{"formula": "Cu-doped CdTe (F-43m, 4.5×10²⁰ cm⁻³, 3.12% of Cd sites substituted)", "case": "periodically arranged neutral impurities, cell dimensions from r2SCAN+rVV10 for the undoped crystal, no spin-orbit interaction", "xc": "LAK on r2SCAN geometries", "remark": "the same calculation in HSE06 missed its lab check", "rise of the absorption edge [eV]": 0.094}
{"formula": "Ge:V (Fd-3m, [V] = 3.4×10²⁰ cm⁻³, 0.781% of Ge sites)", "case": "periodic charge-neutral doping, pristine r2SCAN lattice constants, SOC not included, using the L-valley conduction band edge", "xc": "TASK on r2SCAN geometries", "remark": "the same calculation in HSE06 missed its lab check", "rise of the absorption edge [eV]": 0.441, "optical effective mass of the holes [m_e]": 0.291, "unscreened plasma energy [eV]": 1.27}
{"formula": "hexagonal ZnO (P63mc) with V substituting for 6.25% of the Zn atoms (2.6×10²¹ cm⁻³)", "case": "non-SOC calculation, ordered array of neutral impurities, host at its undoped r2SCAN lattice constants", "xc": "r²SCAN", "remark": "the same calculation in HSE06 missed its lab check", "rise of the absorption edge (undoped host with as many electrons in rigid bands) [eV]": 1.998, "optical effective mass (undoped host with as many electrons in rigid bands) [m_e]": 0.584, "unscreened plasma energy (undoped host with as many electrons in rigid bands) [eV]": 2.50}
{"formula": "γ-InSe in space group R3m with As on 6.25% of its Se sites, N(As) = 1.1×10²¹ cm⁻³", "case": "no SOC, bulk layered, periodic neutral dopants at the undoped r2SCAN+rVV10 lattice constants, 3m site beside 3 In, lower half of the layer in z", "xc": "HSE06 on r2SCAN+rVV10 geometries", "remark": "this method missed its lab check; another form is close in energy, and other methods may prefer it", "rise of the absorption edge (undoped host with as many holes in rigid bands) [eV]": 0.926, "optical effective mass (undoped host with as many holes in rigid bands) [m_e]": 0.640, "unscreened plasma energy (undoped host with as many holes in rigid bands) [eV]": 1.51}
{"formula": "γ-InSe (R3m) with 3.12 % of the In atoms substituted by Zn, i.e. 5.3×10²⁰ Zn per cm³", "case": "no SOC, bulk layered, periodic neutral dopants at the undoped r2SCAN+rVV10 lattice constants, 3m site beside 3 Se and 1 In, lower half of the layer in z", "xc": "LAK on r2SCAN+rVV10 geometries", "remark": "the same calculation in HSE06 missed its lab check; another form is close in energy, and other methods may prefer it", "rise of the absorption edge (undoped host with as many holes in rigid bands) [eV]": 0.598, "optical effective mass (undoped host with as many holes in rigid bands) [m_e]": 0.560, "unscreened plasma energy (undoped host with as many holes in rigid bands) [eV]": 1.14}
{"formula": "ZnSe (space group F-43m) doped with I to 1.4×10²¹ cm⁻³ (6.25% substitution of Se)", "case": "non-SOC calculation, ordered array of neutral impurities, host at its undoped r2SCAN lattice constants", "xc": "TASK on r2SCAN geometries", "remark": "the same calculation in HSE06 missed its lab check; the sampled k-points may miss some valleys", "rise of the absorption edge (undoped host with as many electrons in jellium) [eV]": 1.284, "optical effective mass (undoped host with as many electrons in jellium) [m_e]": 0.426, "unscreened plasma energy (undoped host with as many electrons in jellium) [eV]": 2.11}
{"formula": "C-doped GaSb (F-43m, 5.5×10²⁰ cm⁻³, 3.12% of Sb sites substituted)", "case": "periodically arranged neutral impurities, cell dimensions from r2SCAN+rVV10 for the undoped crystal, no spin-orbit interaction", "xc": "LAK on r2SCAN geometries", "remark": "the same calculation in HSE06 missed its lab check", "rise of the absorption edge (undoped host with as many holes in rigid bands) [eV]": 0.471, "optical effective mass (undoped host with as many holes in rigid bands) [m_e]": 0.325, "unscreened plasma energy (undoped host with as many holes in rigid bands) [eV]": 1.53}
{"formula": "InN (space group P63mc) doped with 2.0×10²¹ cm⁻³ Te (6.25% of the N sublattice)", "case": "non-SOC calculation, ordered array of neutral impurities, host at its undoped r2SCAN lattice constants", "xc": "r²SCAN", "remark": "the same calculation in HSE06 missed its lab check", "rise of the absorption edge (undoped host with as many electrons in jellium) [eV]": 2.300, "optical effective mass (undoped host with as many electrons in jellium) [m_e]": 0.577, "unscreened plasma energy (undoped host with as many electrons in jellium) [eV]": 2.19}